At the r²SCAN level, Ge substituting for P at the In core of a 30° Shockley partial in indium phosphide (InP) [F-43m] (Burgers vector 1/6⟨112⟩, line along ⟨110⟩, glide plane (111), core structure: glide set, with its core atoms paired along the line, one defect per 16.7 Å of line) shows a nearest-neighbor distance of Ge at the dislocation core, charge state +1 of 2.52 Å, a Löwdin atomic charge of Ge at the dislocation core (defect charge state +1) of -0.38 e, a separation between the most favourable binding site and the centre of the dislocation core in charge state +1 of 2.3 Å and a percentage excess in Voronoi volume, in the pristine core, at its preferred site in charge state +1 of 0.0 %.